amorphous mixed oxide of indium, gallium and zinc in the atomic proportions 1:1:2, O atom (bonded to 1 In, 1 Ga and 1 Zn; 3.41 Å from the defect) at an O vacancy holding two H (charge +2; as one H on metal and a hydroxyl; the missing O was bonded to 1 Ga and 2 Zn; nearest metals Ga at 1.9 Å, Zn at 2.0 Å, Zn at 2.5 Å, Ga at 3.3 Å and Zn at 3.4 Å) / HSE06 on r2SCAN geometries (remark: such values missed their lab check; a learned potential made the glass; the sign means little, as η is near 1) / ¹⁷O quadrupolar coupling constant C_Q -4.81 MHz
a-InGaZnO4 at a low density of 5.53 g/cm³, O atom (bonded to 2 In and 1 Zn; 3.16 Å from the defect) at an O vacancy holding two H (charge 0; as two H on metals; the missing O was bonded to 3 In and 1 Ga; nearest metals Ga at 1.9 Å, In at 2.3 Å, In at 2.4 Å, In at 2.8 Å and Zn at 3.3 Å) / LAK on r2SCAN geometries (remark: such values missed their lab check; a learned potential made the glass; includes a lasting rearrangement of the glass) / ¹⁷O quadrupolar coupling constant C_Q 5.00 MHz
amorphous mixed oxide of indium, gallium and zinc in the atomic proportions 3:2:1, O atom (bonded to 2 In and 2 Zn; 3.10 Å from the defect) at interstitial H (charge -1; as H on metal; nearest metals In at 1.8 Å, In at 1.9 Å, In at 2.7 Å, In at 3.0 Å and Zn at 3.2 Å) / DFT-r2SCAN (remark: such values missed their lab check; a learned potential made the glass; usually not the lowest form at this charge) / ¹⁷O quadrupolar coupling constant C_Q 2.84 MHz / ηQ 0.29
amorphous In-Ga-Zn oxide (In:Ga:Zn = 2:1:2), O atom (bonded to 1 In, 1 Ga and 1 Zn; to 1 In, 1 Ga and 2 Zn without the defect; 2.70 Å from the defect) at an O vacancy (charge 0; the missing O was bonded to 1 In, 1 Ga and 1 Zn; nearest metals Ga at 1.7 Å, Zn at 1.8 Å, Zn at 2.6 Å, In at 2.9 Å and Ga at 3.7 Å) / DFT-r2SCAN (remark: such values missed their lab check; a learned potential made the glass; the sign means little, as η is near 1) / ¹⁷O quadrupolar coupling constant C_Q 4.68 MHz / ηQ 0.99
amorphous ternary oxide containing gallium and zinc in a mole ratio of 1 to 2, O atom (bonded to 2 Ga and 1 Zn; 3.16 Å from the defect) at an O vacancy holding one H (charge +1; as H on metal; the missing O was bonded to 1 Ga and 3 Zn; nearest metals Ga at 1.8 Å, Zn at 2.0 Å, Zn at 2.3 Å, Zn at 3.1 Å and Ga at 3.4 Å) / HSE06 on r2SCAN geometries (remark: such values missed their lab check; a learned potential made the glass; includes a lasting rearrangement of the glass) / ¹⁷O quadrupolar coupling constant C_Q 5.60 MHz
amorphous ternary oxide containing gallium and zinc in a mole ratio of 5 to 1, O atom (bonded to 3 Ga; 1.42 Å from the defect) at an O vacancy (charge +2; the missing O was bonded to 3 Ga; nearest metals Ga at 1.6 Å, Ga at 2.2 Å, Ga at 2.6 Å, Ga at 3.3 Å and Ga at 3.4 Å) / LAK on r2SCAN geometries (remark: such values missed their lab check; a learned potential made the glass; includes a lasting rearrangement of the glass) / ¹⁷O quadrupolar coupling constant C_Q 5.31 MHz
amorphous mixed oxide of indium, gallium and zinc in the atomic proportions 3:1:1, O atom (neighbours Ga at 1.83 Å (which has 4 O), Zn at 1.96 Å (3 O), In at 2.09 Å (5 O); 2.73 Å from the defect) at interstitial H (charge -1; as H on metal; nearest metals Zn at 1.6 Å, In at 1.9 Å, In at 3.0 Å, In at 3.4 Å and In at 3.5 Å) / DFT-r2SCAN (remark: such values missed their lab check; a learned potential made the glass; usually not the lowest form at this charge; the sign means little, as η is near 1) / ¹⁷O quadrupolar coupling constant C_Q 4.35 MHz / ηQ 0.88
amorphous ternary oxide containing gallium and zinc in a mole ratio of 1 to 1, O atom (bonded to 2 Ga and 1 Zn; 2.88 Å from the defect) at an O vacancy holding one H (charge +1; as H on metal; the missing O was bonded to 1 Ga and 3 Zn; nearest metals Ga at 1.9 Å, Zn at 2.1 Å, Zn at 2.7 Å, Ga at 2.8 Å and Zn at 3.1 Å) / LAK on r2SCAN geometries (remark: such values missed their lab check; a learned potential made the glass) / ¹⁷O quadrupolar coupling constant C_Q 5.40 MHz